Q: What does LAK on r2SCAN geometries give for an In atom (bonded to 5 O at 2.07 to 2.23 Å) in amorphous In₂O₃ (quenched structure 7, no defects) (remark: such values missed their lab check, which had only other elements; a learned potential made the glass)?
A: The quadrupole coupling constant C_Q of ¹¹⁵In is 196 MHz.

Q: What does HISS give for a Ge dangling bond (backed by two Si and one Ge) with added NH2 near the interface of SiO2 on relaxed Si0.5Ge0.5(001) (0.9 Å from interface 1 on the Si₀.₅Ge₀.₅ side) (remark: one site in one model; shallow levels aren't counted; a lower structure may be missing; the passivant also bonds to other atoms; its rebonding leaves an atom further out short of a bond)?
A: The stable charge state at the VBM of Si₀.₅Ge₀.₅ is 1 e and the stable charge state at the CBM of Si₀.₅Ge₀.₅ is 0.00 e.

Task: estimate the r²SCAN result for Ta at the coincidence interface of Ru(0001) with N-terminated WC-type TaN(0001) (most stable site, one solute atom per 1.01 nm², matched at 16:13 surface cells, rotated by 13.9°, TaN strained by 2.2% and 2.2%) (remark: an idealized interface, with no sites tried inside the TaN).
Answer: shortest Ta-N distance from the solute 2.07 Å, shortest Ta-Ru distance from the solute 2.65 Å, Bader charge of solute Ta 1.81 e, local magnetic moment of the Ta solute from Hirshfeld analysis 0.00 μB and site volume of the Ta solute from Voronoi tessellation 12.6 Å^3

Q: What does r2SCAN+rVV10//rev-vdW-DF2 give for Cu(cyclo[CCH2CH2CHCHCH2CH2CH]) adsorbed on Al/Cu-terminated θ-CuAl2(101) (remark: the same calculation in rev-vdW-DF2 missed its lab check)?
A: The formation energy w.r.t. Cu(s) + CH₄(g) + H₂(g) is 8.65 eV.

Task: estimate the GGA-PBEsol result for the band of the symmetric Si-Cl stretch of Cl bonded to Si (mixed with the motion of the slab's own bonds; Si-Si stretch of Si bonded to three Cl and Si; the lower in wavenumber of 2 such; one mode per cell) at the reacting site after the step SiHCl3(g) → SiCl3* + H* (at the two atoms of one dimer (bare Si and bare Si)) on clean 2×1-reconstructed Si(001) surface (lateral cell size 2.4 nm²) (remark: the product may have lower forms; less sure, as it couples to atoms that were held).
Answer: ω_harm 362 cm^-1

Q: What does HISS give for interstitial O near the interface of amorphous SiO2 on amorphous InGaZnO4 (model 2) (5.2 Å into the amorphous InGaZnO4 from interface 2, bonded to 1 O at charge +2, bonded to 1 Si + 2 Zn at charge -2) (remark: one site in one model; the defect moves or rebonds away from this site; its depth differs with its charge; the same calculation in HSE06 missed its lab check)?
A: The thermodynamic charge-state transition energy (+1/0) measured from the valence band top of amorphous InGaZnO₄ is 1.65 eV and the thermodynamic charge-state transition energy (0/-2) measured from the valence band top of amorphous InGaZnO₄ is 2.09 eV.

Q: What does RPBE on rescaled r2SCAN geometries give for a single N atom inserted into amorphous Ti₃₅Al₁₅N₅₀ (in one cell, at the most stable site, with nearby atoms Al 1.88, Ti 2.05, Ti 2.08, Ti 2.09, Ti 2.09 Å away, without zero-point energy) (remark: not checked against measurements; a learned potential made the glass)?
A: The energy of solution per solute atom at the most favorable site with respect to gas-phase N₂ is -1.29 eV.

Q: What does LAK with a full core hole on r2SCAN geometries give for an O atom (neighbours Zn at 1.88 Å (which has 3 O), Zn at 1.93 Å (4 O), In at 2.01 Å (4 O); 3.39 Å from the defect) at an O vacancy (charge +2; the missing O was bonded to 2 In and 1 Zn; nearest metals Zn at 2.8 Å, In at 2.9 Å, Zn at 3.2 Å, In at 3.3 Å and Ga at 3.6 Å) in InGaZnO₄ in a low-density amorphous state at 5.53 g/cm³ (1 eV broadening, energies calibrated against the measured ZnO peak) (remark: such values missed their lab check; a learned potential made the glass)?
A: The E_onset (O K-edge, σ = 0.25 Mb) is 531.08 eV, the centroid energy of the O K-edge absorption spectrum between 528 and 548 eV is 538.53 eV, the position of the 1st of 4 absorption peaks at the O K edge is 533.9 eV, the O K-edge NEXAFS peak energy (2nd peak out of 4) is 536.8 eV, the energy of the 3rd of 4 peaks in the O K-edge XAS spectrum is 540.8 eV and the X-ray absorption peak energy Ep (O K edge, 4th of 4 peaks) is 547.5 eV.

Q: What does rev-vdW-DF2 give for SiHI₂_ad on the mixed Co–Si termination of CoSi(100) already covered by Si adatoms at an areal density of 13.7 nm⁻² (simulation cell of 1.17 nm² in the surface plane) (remark: this method missed its lab check on clean surfaces)?
A: The ΔEf (vs. HI(g), SiH₄(g), H₂(g)) is -2.49 eV and the adsorption energy penalty vs. the clean surface (positive = weaker binding) is 1.35 eV.

Task: estimate the r²SCAN result for near-interface N_O in an a-HfO₂/a-InGaZn₄O₇ stack (within non-crystalline InGaZn₄O₇, 0.5 Å from interface no. 1) (remark: one site in one model; the glass itself may hold the carrier; the defect moves or rebonds away from this site; its depth differs with its charge; the same calculation in HSE06 missed its lab check).
Answer: thermodynamic charge-state transition energy (+5/+3) measured from the valence band top of amorphous InGaZn₄O₇ 0.51 eV

Task: estimate the r2SCAN with half a core hole result for an O atom (of a hydroxyl; neighbours In at 2.13 Å (which has 6 O), In at 2.29 Å (6 O), In at 2.31 Å (5 O); H at 0.989 Å; 0.99 Å from the defect) at interstitial H (charge +1; as a hydroxyl; nearest metals In at 2.3 Å, In at 2.6 Å, In at 2.7 Å, In at 2.7 Å and Ga at 3.0 Å) in amorphous In-Ga mixed oxide with a molar In-to-Ga ratio of 2:1 (1 eV broadening, energies calibrated against the measured ZnO peak) (remark: such values missed their lab check; a learned potential made the glass).
Answer: X-ray absorption peak energy Ep (O K edge, 5th of 5 peaks) 545.8 eV

Task: estimate the r2SCAN+rVV10 result for the reaction O-Ga(NMe2)2* + H → O-Ga(NMe2)(NMeCH2)* + H2 (hydrogen abstraction by a radical; following O-H* + Ga(NMe2)3 → O-Ga(NMe2)2* + HNMe2; the grafted Ga is bonded to one O and one OH of the surface) on α-cristobalite SiO₂(101) surface with a single-silanol density of 4.9 nm⁻² (1.63 nm² slab cell) (remark: not checked against measurements).
Answer: E_ads of the unreacted molecule (negative = bound) -0.07 eV, reaction energy from separated reactants to separated products -0.68 eV, reaction energy ΔE, separated reactants → separated products, at the most favorable site found -0.79 eV and ΔE_rxn from the separated reactants to the adsorbed products, prior to desorption -0.59 eV

Task: estimate the binary-encounter-Bethe (BEB) theory on G0W0 levels//ωB97X-D3(BJ) result for gaseous Ni(OH)2 (name: dihydroxonickel) (remark: not checked against measurements).
Answer: electron-impact ionisation rate coefficient for Maxwellian electrons at kT = 2 eV 1.2e-16 m³/s, electron-impact ionisation rate coefficient for Maxwellian electrons at kT = 3 eV 1.2e-15 m³/s, electron-impact ionisation rate coefficient for Maxwellian electrons at kT = 5 eV 8.2e-15 m³/s and electron-impact ionisation rate coefficient for Maxwellian electrons at kT = 10 eV 4.5e-14 m³/s

Q: What does DD-PBE0 on HSE06 geometries give for the C–C complex (CO–CO) in monoclinic ZrO₂ (P2₁/c, No. 14) (charge +1, spin 1/2, on the O site with 3 Zr at a mean 2.09 Å and the O site with 3 Zr at a mean 2.09 Å, about C1 symmetry, nucleus: Zr with 6 O at 2.06 to 2.22 Å and 1 C at 2.38 Å, 2.38 Å from the atom with the most spin) (remark: hardly checked against measurements for such a metal; much of the isotropic part may be the PAW potential's error; the isotropic part is numerically unsure by about 3 MHz; the orbital term is left out, and may be large; the isotropic part lacks core polarization)?
A: The a_iso(⁹¹Zr) is 13.9 MHz.

Task: estimate the r²SCAN result for an O atom (bonded to 2 Ga and 1 Zn; 2.78 Å from the defect) at an O vacancy holding two H (charge +2; as one H on metal and a hydroxyl; the missing O was bonded to 2 Ga and 2 Zn; nearest metals Ga at 1.7 Å, Ga at 2.3 Å, Zn at 2.4 Å, Zn at 2.5 Å and Ga at 3.5 Å) in amorphous Ga-Zn mixed oxide with a molar Ga-to-Zn ratio of 2:1 (remark: not checked against measurements; a learned potential made the glass; without the cell's charged background, about 0.2 eV higher per unit of positive charge; with the core hole its sign may differ).
Answer: initial-state ΔBE(O 1s) vs. the O mean in the defect-free film 0.17 eV and O 1s binding energy shift without final-state effects, relative to the same atom in the absence of the defect 0.20 eV

Q: What does RPBE ΔSCF on r2SCAN+rVV10 geometries give for a surface Cu atom (bonded to 8 Cu, and to 2 C of the adsorbate; 0.1 Å above the adsorbate-free surface's top heavy atom; one of 2 alike) beside reacted MgCp2 (split into C5H5Mg (on Cu) and C5H5 (on Cu)) on adsorbate-free Cu (100) facet (surface coverage 0.99 nm⁻²) (remark: its lab check passed, but had no case like this; other products may be lower)?
A: The binding energy of the Cu 2p3/2 photoemission line (zero at the Fermi level, calibrated using one measured line) is 932.65 eV and the Cu 2p3/2 relative binding energy (substrate line set to zero) is -0.16 eV.